Simulation summary

At the PBE0-D3(BJ) level, gaseous Mo(PF3)5 shows a shortest Mo-P bond length (center to ligand) of 2.231 Å, a maximum Mo-P distance between the central atom and its ligands of 2.344 Å, an intrinsic atomic orbital charge on the central Mo of -0.55 e and a q(Mo) of the central atom from Bader analysis of 0.61 e.